Relaxed structures from a DFT study of As on Al's site at the Al core of the 30° Shockley partial in AlAs (F-43m)

They can include metastable forms and reference structures, such as a clean host or a free molecule. Learned potentials proposed many of the starting structures, and made any amorphous part.

The defect in the dipole's cell (Al287As289), relaxed in r2SCAN:
576
Lattice="21.4726 -19.6914 0.9582 20.3661 19.6914 -0.876 0 0 16.0645" pbc="T T T"
As 12.517 9.421 -0.377
Al 14.854 10.232 -0.254
Al 28.766 10.234 -0.314
As 17.217 6.144 -0.206
As 24.186 6.131 -0.177
Al 26.498 6.945 -0.232
Al 19.543 6.953 -0.174
As 19.515 9.41 -0.187
As 26.463 9.402 -0.235
Al 21.835 10.223 -0.182
As 14.879 12.694 -0.229
Al 17.212 13.51 -0.153
Al 24.149 13.497 -0.177
Al 24.257 3.675 -0.12
As 21.835 12.682 -0.146
As 17.277 15.969 -0.064
As 24.171 15.956 -0.1
Al 15.237 0.419 0.037
Al 22.067 0.401 0.027
Al 19.609 16.804 -0.042
As 12.993 -0.459 0.125
Al 26.919 -2.849 0.223
Al 13.014 -2.923 0.28
As 29.345 -6.95 0.383
As 31.694 -3.597 0.37
Al 10.742 -6.309 0.464
Al 31.674 -6.081 0.473
As 10.778 -3.897 0.47
As 8.4 -7.015 0.592
Al 6.103 -2.902 0.711
Al 34.048 -2.821 0.827
As 6.152 -0.429 0.85
Al 3.912 0.441 0.958
As 41.282 -0.424 1.065
Al 38.981 0.408 1.13
As 34.212 -0.378 1.227
As 4.239 2.883 1.21
Al 6.597 3.687 1.274
As 6.657 6.148 1.375
Al 34.543 3.747 1.477
As 34.582 6.197 1.512
As 32.236 3.02 1.635
Al 9.002 6.938 1.555
Al 11.351 10.268 1.609
As 11.441 2.821 1.664
As 13.708 6.141 1.708
Al 29.953 7.007 1.657
As 29.935 9.453 1.675
As 9.598 -0.614 1.756
Al 13.764 3.683 1.783
Al 27.724 3.682 1.827
As 20.707 6.134 1.842
As 27.662 6.143 1.769
Al 23.025 6.947 1.831
Al 16.04 6.957 1.789
As 16.024 9.416 1.766
As 22.993 9.404 1.821
Al 18.352 10.229 1.819
Al 25.307 10.217 1.781
As 25.299 12.673 1.814
As 30.081 -0.429 1.918
As 18.457 2.865 1.891
As 25.42 2.86 1.893
Al 20.776 3.678 1.902
As 18.366 12.689 1.856
Al 20.689 13.508 1.873
Al 23.06 16.802 1.936
As 23.255 -0.418 2.037
Al 25.562 0.404 2.003
As 20.741 15.968 1.959
As 16.303 -0.412 2.1
Al 11.787 0.406 2.053
Al 18.606 0.413 2.053
As 18.76 -16.82 2.209
Al 21.075 -15.99 2.171
As 21.144 -13.529 2.249
As 21.074 -3.673 2.188
Al 16.436 -2.869 2.209
Al 23.398 -2.872 2.184
Al 16.523 -12.692 2.309
Al 23.478 -12.741 2.275
As 16.509 -10.235 2.341
Al 18.816 -9.416 2.305
Al 25.859 -9.43 2.348
As 18.816 -6.959 2.269
As 25.817 -6.969 2.299
Al 21.125 -6.126 2.268
As 14.138 -3.705 2.307
As 28.102 -3.687 2.272
Al 30.425 -2.83 2.307
Al 32.214 0.668 2.302
As 23.577 -10.304 2.416
Al 14.178 -6.165 2.351
Al 28.146 -6.145 2.368
Al 9.564 -3.015 2.396
As 30.502 -10.275 2.469
Al 11.89 -9.452 2.464
As 11.878 -7.003 2.496
As 32.843 -6.944 2.513
Al 7.24 -6.207 2.612
Al 35.187 -6.158 2.728
As 7.255 -3.756 2.668
Al 7.502 0.415 2.736
As 35.242 -3.698 2.816
Al 37.596 -2.886 2.91
As 2.844 -0.425 2.975
Al 0.552 0.416 3.034
As 37.82 -0.431 3.115
Al 35.518 0.373 3.215
As 7.82 2.825 3.267
As 35.665 2.856 3.444
Al 33.429 6.994 3.541
Al 10.189 3.594 3.606
As 10.184 6.077 3.591
As 12.517 9.419 3.641
Al 31.142 3.822 3.675
As 31.099 6.256 3.662
Al 12.513 6.943 3.694
Al 28.777 10.245 3.698
As 14.943 2.859 3.831
As 28.887 2.858 3.824
As 17.212 6.135 3.811
As 24.191 6.136 3.837
Al 19.539 6.949 3.844
Al 26.502 6.957 3.781
As 19.517 9.409 3.828
As 26.47 9.414 3.779
Al 14.851 10.236 3.763
Al 21.838 10.226 3.834
As 14.871 12.701 3.79
Al 24.164 13.507 3.838
As 21.948 2.86 3.919
Al 17.276 3.678 3.881
Al 24.256 3.678 3.893
As 21.847 12.687 3.869
Al 17.204 13.511 3.866
As 24.219 15.972 3.914
As 26.688 -0.421 4.045
Al 22.094 0.406 4.034
Al 28.993 0.381 3.963
As 17.26 15.971 3.961
Al 19.59 16.802 3.979
As 19.791 -0.408 4.056
Al 15.082 0.411 4.076
As 22.224 -16.815 4.174
Al 17.601 -15.996 4.231
Al 24.56 -16.001 4.192
As 17.604 -3.692 4.214
As 24.575 -3.696 4.213
Al 19.908 -2.86 4.186
Al 26.899 -2.868 4.247
As 12.745 -0.427 4.19
As 17.667 -13.53 4.301
As 24.639 -13.547 4.284
Al 19.982 -12.708 4.265
Al 26.966 -12.71 4.335
As 20 -10.244 4.292
Al 22.321 -9.426 4.319
As 15.349 -6.973 4.343
As 22.306 -6.967 4.268
Al 24.633 -6.152 4.292
Al 17.657 -6.149 4.28
Al 12.955 -2.881 4.3
As 13.057 -10.255 4.445
As 27.025 -10.244 4.365
Al 15.359 -9.428 4.36
As 29.351 -6.945 4.4
As 31.71 -3.587 4.382
Al 29.353 -9.422 4.462
Al 10.687 -6.148 4.488
Al 31.68 -6.075 4.488
As 10.644 -3.657 4.5
As 8.393 -6.993 4.608
Al 6.175 -2.901 4.722
Al 34.087 -2.849 4.829
As 6.441 -0.436 4.816
Al 4.099 0.404 4.947
Al 32.283 0.667 4.891
As 41.214 -0.425 5.095
Al 38.919 0.412 5.166
As 4.275 2.858 5.224
As 34.423 -0.442 5.26
Al 6.618 3.675 5.275
As 6.669 6.139 5.381
Al 34.568 3.753 5.477
As 34.592 6.202 5.53
Al 9.009 6.936 5.565
Al 11.356 10.27 5.627
As 11.397 2.791 5.705
As 32.28 2.998 5.654
As 13.696 6.122 5.728
Al 29.947 7.015 5.687
As 29.93 9.459 5.697
Al 13.74 3.657 5.809
Al 27.713 3.685 5.816
As 27.657 6.146 5.782
Al 16.031 6.948 5.804
Al 23.026 6.946 5.846
As 16.022 9.409 5.779
As 22.991 9.402 5.837
Al 18.351 10.225 5.834
Al 25.305 10.212 5.798
As 25.293 12.667 5.835
As 18.461 2.866 5.905
As 25.411 2.859 5.906
Al 20.78 3.678 5.917
As 20.709 6.134 5.857
As 18.368 12.685 5.868
Al 20.691 13.507 5.884
Al 23.065 16.804 5.937
As 30.277 -0.363 5.961
Al 18.619 0.415 6.038
Al 25.528 0.402 6.034
As 20.746 15.968 5.964
As 16.323 -0.419 6.053
As 23.23 -0.424 6.065
As 18.746 -16.816 6.226
Al 21.064 -15.987 6.188
As 21.074 -3.689 6.203
Al 16.435 -2.874 6.209
Al 23.392 -2.876 6.203
As 21.14 -13.525 6.265
Al 16.531 -12.687 6.324
Al 23.463 -12.703 6.276
As 23.497 -10.242 6.316
Al 18.841 -9.42 6.305
Al 25.826 -9.424 6.348
As 18.819 -6.962 6.29
As 25.822 -6.961 6.313
Al 21.136 -6.146 6.27
As 14.138 -3.712 6.285
As 28.124 -3.667 6.284
Al 30.453 -2.794 6.319
Al 11.656 0.392 6.272
As 16.528 -10.231 6.354
As 11.88 -7.008 6.443
Al 14.182 -6.169 6.351
Al 28.153 -6.132 6.382
As 30.511 -10.278 6.49
Al 11.886 -9.455 6.45
As 32.841 -6.943 6.53
Al 7.234 -6.219 6.64
Al 9.536 -3.012 6.633
As 7.231 -3.773 6.722
Al 35.183 -6.155 6.754
As 35.229 -3.695 6.857
Al 37.58 -2.878 6.938
As 2.871 -0.421 6.92
Al 0.573 0.418 7.001
Al 7.368 0.439 6.959
As 37.769 -0.42 7.174
As 9.54 -0.606 7.256
Al 35.468 0.434 7.304
As 7.785 2.858 7.305
As 35.664 2.893 7.473
Al 10.168 3.611 7.637
As 10.178 6.089 7.611
Al 33.424 7.003 7.554
Al 31.121 3.759 7.666
As 31.11 6.211 7.668
Al 12.511 6.946 7.71
As 12.522 9.42 7.656
Al 28.763 10.235 7.718
As 14.965 2.862 7.843
As 28.853 2.884 7.83
As 17.217 6.146 7.826
Al 26.497 6.944 7.8
As 19.515 9.41 7.845
As 26.461 9.401 7.797
Al 14.857 10.232 7.778
Al 21.835 10.223 7.85
As 14.88 12.695 7.804
Al 29.028 0.434 7.913
As 21.944 2.856 7.938
Al 17.285 3.692 7.893
Al 24.256 3.674 7.912
As 24.185 6.131 7.855
Al 19.543 6.953 7.859
As 21.835 12.682 7.886
Al 17.212 13.51 7.879
Al 24.149 13.497 7.856
As 24.172 15.955 7.933
As 26.727 -0.412 8.032
As 17.277 15.97 7.968
Al 19.609 16.805 7.991
As 19.756 -0.413 8.077
Al 15.236 0.419 8.069
Al 22.067 0.4 8.059
As 22.231 -16.813 8.179
Al 24.563 -15.988 8.187
As 17.587 -3.688 8.23
As 24.584 -3.69 8.226
Al 19.898 -2.869 8.195
As 12.992 -0.459 8.158
Al 17.607 -15.988 8.255
As 17.67 -13.525 8.319
As 24.633 -13.528 8.276
Al 19.984 -12.704 8.281
Al 26.968 -12.719 8.342
As 20.003 -10.243 8.306
Al 22.323 -9.424 8.308
As 22.311 -6.964 8.281
Al 17.648 -6.147 8.294
Al 24.635 -6.149 8.305
Al 13.012 -2.922 8.312
Al 26.909 -2.861 8.255
As 27.002 -10.251 8.364
Al 15.359 -9.424 8.368
As 15.335 -6.965 8.361
As 29.344 -6.951 8.415
As 31.693 -3.597 8.402
As 13.045 -10.232 8.457
Al 29.335 -9.427 8.468
Al 10.741 -6.308 8.496
Al 31.673 -6.081 8.506
As 10.777 -3.896 8.502
As 8.399 -7.015 8.625
Al 6.103 -2.903 8.743
Al 34.048 -2.819 8.859
As 6.152 -0.431 8.882
Al 3.913 0.438 8.989
As 41.281 -0.424 9.097
Al 38.981 0.41 9.161
As 4.242 2.879 9.238
As 34.213 -0.376 9.257
Al 6.599 3.686 9.306
As 6.658 6.147 9.407
Al 34.544 3.748 9.508
As 34.583 6.198 9.544
Al 9.004 6.937 9.586
Al 11.355 10.268 9.64
As 11.441 2.821 9.698
As 32.237 3.02 9.666
As 13.708 6.141 9.741
Al 29.953 7.006 9.688
As 29.932 9.453 9.706
As 9.598 -0.614 9.788
Al 13.764 3.683 9.816
As 27.661 6.142 9.801
Al 16.04 6.957 9.822
As 16.026 9.416 9.799
Al 25.306 10.217 9.814
As 25.299 12.673 9.846
As 18.456 2.867 9.922
As 25.419 2.858 9.925
Al 20.776 3.678 9.934
Al 27.723 3.681 9.859
As 20.707 6.134 9.874
Al 23.025 6.947 9.864
As 22.992 9.404 9.854
Al 18.353 10.23 9.852
As 18.367 12.689 9.888
Al 20.689 13.509 9.905
As 30.081 -0.429 9.95
Al 25.561 0.402 10.035
As 20.741 15.969 9.991
Al 23.06 16.802 9.968
As 16.302 -0.412 10.132
As 23.254 -0.42 10.069
Al 11.787 0.406 10.086
Al 18.605 0.416 10.082
As 18.761 -16.818 10.24
Al 21.075 -15.989 10.202
As 21.077 -3.687 10.21
Al 16.434 -2.869 10.239
Al 23.396 -2.874 10.214
As 21.144 -13.527 10.279
Al 16.525 -12.69 10.339
Al 23.467 -12.71 10.289
As 23.494 -10.248 10.307
Al 18.838 -9.42 10.313
As 18.82 -6.962 10.298
As 25.813 -6.97 10.328
Al 21.136 -6.143 10.277
As 14.136 -3.704 10.339
As 28.099 -3.689 10.303
Al 30.422 -2.83 10.338
Al 32.214 0.668 10.333
As 16.525 -10.234 10.362
Al 25.822 -9.431 10.36
Al 14.177 -6.164 10.38
Al 28.142 -6.147 10.399
Al 9.564 -3.015 10.429
As 30.507 -10.277 10.497
Al 11.886 -9.452 10.493
As 11.877 -7.003 10.528
As 32.843 -6.944 10.545
Al 7.239 -6.207 10.645
As 7.254 -3.756 10.701
Al 35.187 -6.157 10.759
As 35.242 -3.697 10.847
Al 7.502 0.415 10.768
Al 37.596 -2.886 10.942
As 2.844 -0.425 11.007
As 37.819 -0.431 11.146
Al 0.552 0.417 11.065
Al 35.517 0.373 11.247
As 7.821 2.825 11.299
As 35.665 2.855 11.476
Al 10.189 3.594 11.639
As 10.184 6.077 11.624
Al 33.428 6.994 11.572
Al 31.142 3.822 11.707
As 31.099 6.256 11.694
Al 12.513 6.943 11.726
As 12.517 9.419 11.673
Al 28.777 10.245 11.731
As 17.212 6.135 11.844
Al 26.502 6.957 11.813
As 26.47 9.414 11.812
Al 14.851 10.236 11.796
As 14.87 12.701 11.822
As 14.943 2.859 11.864
As 28.886 2.858 11.856
Al 17.276 3.678 11.914
Al 24.256 3.678 11.925
As 24.191 6.136 11.869
Al 19.539 6.95 11.876
As 19.517 9.409 11.861
Al 21.838 10.226 11.866
As 21.847 12.687 11.901
Al 17.204 13.511 11.898
Al 24.164 13.508 11.871
As 24.219 15.973 11.946
Al 28.993 0.381 11.995
As 21.948 2.86 11.951
As 17.26 15.971 11.993
Al 19.59 16.802 12.011
As 19.791 -0.407 12.081
As 26.688 -0.421 12.077
Al 15.082 0.411 12.108
Al 22.094 0.406 12.065
As 22.224 -16.814 12.203
Al 24.558 -15.995 12.209
As 17.603 -3.691 12.242
As 24.575 -3.695 12.245
Al 19.906 -2.858 12.202
As 12.746 -0.427 12.223
Al 17.6 -15.996 12.263
As 17.666 -13.53 12.332
As 24.635 -13.538 12.292
Al 19.981 -12.708 12.292
As 19.995 -10.245 12.318
Al 22.312 -9.42 12.292
As 22.305 -6.962 12.293
Al 24.632 -6.151 12.32
Al 17.655 -6.147 12.305
Al 12.955 -2.881 12.333
Al 26.899 -2.868 12.278
Al 26.964 -12.708 12.363
As 27.015 -10.242 12.372
Al 15.356 -9.428 12.374
As 15.348 -6.973 12.372
As 29.35 -6.945 12.429
As 31.709 -3.587 12.413
As 13.055 -10.255 12.469
Al 29.347 -9.422 12.48
Al 10.687 -6.148 12.52
Al 31.679 -6.076 12.519
As 10.644 -3.657 12.533
As 8.393 -6.993 12.64
Al 6.175 -2.9 12.754
As 6.439 -0.434 12.849
Al 34.087 -2.85 12.861
Al 32.283 0.667 12.922
Al 4.097 0.41 12.977
As 41.215 -0.425 13.127
Al 38.918 0.41 13.197
As 4.269 2.867 13.248
As 34.423 -0.444 13.291
Al 6.615 3.676 13.305
As 6.666 6.141 13.411
Al 34.567 3.752 13.509
As 34.59 6.201 13.562
Al 9.007 6.938 13.596
As 11.396 2.791 13.738
As 32.279 2.998 13.686
Al 29.948 7.016 13.718
As 29.932 9.46 13.728
Al 11.351 10.27 13.656
Al 13.74 3.657 13.842
Al 27.714 3.686 13.848
As 13.696 6.123 13.761
As 27.657 6.147 13.814
Al 16.031 6.947 13.837
As 16.021 9.409 13.812
Al 25.306 10.212 13.831
As 18.462 2.865 13.937
As 25.412 2.861 13.937
Al 20.781 3.678 13.949
As 20.709 6.134 13.889
Al 23.027 6.946 13.878
As 22.992 9.402 13.87
Al 18.35 10.225 13.866
As 18.368 12.685 13.9
As 25.294 12.668 13.868
Al 20.691 13.507 13.916
As 30.278 -0.363 13.993
As 20.747 15.968 13.997
Al 23.065 16.807 13.969
As 16.324 -0.419 14.085
As 23.232 -0.421 14.097
Al 18.621 0.412 14.068
Al 25.53 0.404 14.066
Al 21.063 -15.99 14.219
As 23.556 -10.28 14.219
As 21.068 -3.669 14.223
Al 16.436 -2.874 14.24
Al 23.393 -2.873 14.234
As 18.744 -16.819 14.257
As 21.137 -13.528 14.294
Al 23.466 -12.728 14.297
Al 18.811 -9.413 14.31
As 18.813 -6.956 14.318
As 25.825 -6.956 14.342
Al 21.12 -6.12 14.275
As 14.139 -3.713 14.317
As 28.126 -3.664 14.315
Al 11.656 0.392 14.305
Al 16.529 -12.688 14.355
As 16.507 -10.232 14.374
Al 25.852 -9.417 14.369
Al 14.182 -6.17 14.381
Al 28.157 -6.129 14.413
Al 30.455 -2.793 14.35
As 30.503 -10.276 14.514
Al 11.889 -9.456 14.48
As 11.88 -7.008 14.475
As 32.84 -6.943 14.562
Al 7.235 -6.219 14.673
Al 9.536 -3.012 14.666
Al 35.182 -6.156 14.786
As 7.231 -3.772 14.755
As 35.229 -3.695 14.889
Al 37.58 -2.879 14.97
As 2.872 -0.418 14.952
Al 0.573 0.418 15.034
Al 7.368 0.441 14.992
As 37.769 -0.421 15.207
As 9.54 -0.605 15.288
Al 35.465 0.429 15.336
As 7.782 2.86 15.337
As 35.657 2.886 15.505
As 10.175 6.09 15.642
Al 33.425 7.004 15.587
Al 10.166 3.612 15.669
Al 31.123 3.761 15.698
As 31.11 6.212 15.7
Al 12.509 6.947 15.742
Al 29.033 0.439 15.945
As 14.966 2.861 15.876
As 28.855 2.888 15.862
Al 17.286 3.69 15.925
As 21.945 2.857 15.97
As 19.756 -0.411 16.11
As 26.731 -0.402 16.064
As 22.23 -16.813 16.211
Al 24.562 -15.989 16.218
Al 19.898 -2.866 16.228
Al 17.599 -16.002 16.287
As 24.633 -13.528 16.308
Al 19.97 -12.734 16.313
As 19.861 -10.287 16.333
As 22.323 -9.424 16.344
As 22.308 -6.819 16.304
Al 17.645 -6.144 16.327
Al 24.661 -6.127 16.338
As 17.587 -3.686 16.263
As 24.595 -3.673 16.259
As 17.656 -13.541 16.352
Al 26.969 -12.719 16.373
As 27.003 -10.25 16.396
Al 15.358 -9.423 16.401
As 15.334 -6.965 16.393
As 13.044 -10.231 16.49
Al 29.337 -9.427 16.499
